DFT results

MgSSeZn [P3m1] | r2SCAN | lattice thermal conductivity along a at 300 K by the Boltzmann equation in r2SCAN: 18.91 W/(m K) | lattice thermal conductivity along b at 300 K by the Boltzmann equation in r2SCAN: 18.91 W/(m K) | lattice thermal conductivity along c at 300 K by the Boltzmann equation in r2SCAN: 13.61 W/(m K) | free path beyond which half of the heat is carried at 300 K by the Boltzmann equation in r2SCAN: 106.8 nm | mean lattice thermal conductivity with one isotope of each element at 300 K by the Boltzmann equation in r2SCAN: 18.01 W/(m K) | share of the heat-carrying phonons' scattering that is by four-phonon collisions at 300 K by the Boltzmann equation in r2SCAN: 13.5 %
diamond cubic Si | r2SCAN | lattice thermal conductivity along a at 300 K by the Boltzmann equation in r2SCAN: 159.71 W/(m K) | lattice thermal conductivity along b at 300 K by the Boltzmann equation in r2SCAN: 159.71 W/(m K) | lattice thermal conductivity along c at 300 K by the Boltzmann equation in r2SCAN: 159.71 W/(m K) | free path beyond which half of the heat is carried at 300 K by the Boltzmann equation in r2SCAN: 445.9 nm | mean lattice thermal conductivity with one isotope of each element at 300 K by the Boltzmann equation in r2SCAN: 169.54 W/(m K) | share of the heat-carrying phonons' scattering that is by four-phonon collisions at 300 K by the Boltzmann equation in r2SCAN: 7.1 %; vs experimental value: thermal conductivity 1.5 W/(cm K) (diamond)
Be2SSe [Pna2_1] | r2SCAN | lattice thermal conductivity along a at 300 K by the Boltzmann equation in r2SCAN: 41.49 W/(m K) | lattice thermal conductivity along b at 300 K by the Boltzmann equation in r2SCAN: 40.92 W/(m K) | lattice thermal conductivity along c at 300 K by the Boltzmann equation in r2SCAN: 47.56 W/(m K) | free path beyond which half of the heat is carried at 300 K by the Boltzmann equation in r2SCAN: 335.0 nm | mean lattice thermal conductivity with one isotope of each element at 300 K by the Boltzmann equation in r2SCAN: 49.72 W/(m K) | share of the heat-carrying phonons' scattering that is by four-phonon collisions at 300 K by the Boltzmann equation in r2SCAN: 3.0 %
Lu2O4Sr [Cmcm] | r2SCAN | lattice thermal conductivity along a at 300 K by the Boltzmann equation in r2SCAN: 12.42 W/(m K) | lattice thermal conductivity along b at 300 K by the Boltzmann equation in r2SCAN: 7.98 W/(m K) | lattice thermal conductivity along c at 300 K by the Boltzmann equation in r2SCAN: 6.34 W/(m K) | free path beyond which half of the heat is carried at 300 K by the Boltzmann equation in r2SCAN: 27.5 nm | mean lattice thermal conductivity with one isotope of each element at 300 K by the Boltzmann equation in r2SCAN: 8.93 W/(m K) | share of the heat-carrying phonons' scattering that is by four-phonon collisions at 300 K by the Boltzmann equation in r2SCAN: 7.4 %
InO [I4/mmm] | r2SCAN | lattice thermal conductivity along a at 300 K by the Boltzmann equation in r2SCAN: 25.16 W/(m K) | lattice thermal conductivity along b at 300 K by the Boltzmann equation in r2SCAN: 25.16 W/(m K) | lattice thermal conductivity along c at 300 K by the Boltzmann equation in r2SCAN: 20.37 W/(m K) | free path beyond which half of the heat is carried at 300 K by the Boltzmann equation in r2SCAN: 122.0 nm | mean lattice thermal conductivity with one isotope of each element at 300 K by the Boltzmann equation in r2SCAN: 23.59 W/(m K) | share of the heat-carrying phonons' scattering that is by four-phonon collisions in r2SCAN at 300 K: 6 %
O4SnZr [Pca2_1] | r2SCAN | lattice thermal conductivity along a at 300 K by the Boltzmann equation in r2SCAN: 7.90 W/(m K) | lattice thermal conductivity along b at 300 K by the Boltzmann equation in r2SCAN: 10.13 W/(m K) | lattice thermal conductivity along c at 300 K by the Boltzmann equation in r2SCAN: 10.30 W/(m K) | free path beyond which half of the heat is carried at 300 K by the Boltzmann equation in r2SCAN: 46.5 nm | mean lattice thermal conductivity with one isotope of each element at 300 K by the Boltzmann equation in r2SCAN: 9.62 W/(m K) | share of the heat-carrying phonons' scattering that is by four-phonon collisions at 300 K by the Boltzmann equation in r2SCAN: 2.6 %
defect-spinel Al2S3 | r2SCAN | lattice thermal conductivity along a at 300 K by the Boltzmann equation in r2SCAN: 6.15 W/(m K) | lattice thermal conductivity along b at 300 K by the Boltzmann equation in r2SCAN: 6.15 W/(m K) | lattice thermal conductivity along c at 300 K by the Boltzmann equation in r2SCAN: 5.83 W/(m K) | free path beyond which half of the heat is carried at 300 K by the Boltzmann equation in r2SCAN: 70.4 nm | mean lattice thermal conductivity with one isotope of each element at 300 K by the Boltzmann equation in r2SCAN: 6.06 W/(m K) | share of the heat-carrying phonons' scattering that is by four-phonon collisions at 300 K by the Boltzmann equation in r2SCAN: 3.5 %
α-O2Se | r2SCAN+rVV10 | lattice thermal conductivity along a at 300 K by the Boltzmann equation in r2SCAN: 1.45 W/(m K) | lattice thermal conductivity along b at 300 K by the Boltzmann equation in r2SCAN: 1.45 W/(m K) | lattice thermal conductivity along c at 300 K by the Boltzmann equation in r2SCAN: 4.18 W/(m K) | free path beyond which half of the heat is carried at 300 K by the Boltzmann equation in r2SCAN: 5.9 nm | mean lattice thermal conductivity with one isotope of each element at 300 K by the Boltzmann equation in r2SCAN: 2.39 W/(m K) | share of the heat-carrying phonons' scattering that is by four-phonon collisions at 300 K by the Boltzmann equation in r2SCAN: 20.2 %